Q: What does HSE06 give for Ag substituting for Pt in orthorhombic PtSi (Pnma) (1 in 16)?
A: The density of states within about 0.4 eV of the Fermi energy is 0.211 states/eV per atom.

Task: estimate the HSE06 result for Na substituting for Sr in SrIrRh2Ga4 (R-3m) (1 in 4).
Answer: substitutional energy 1.2 eV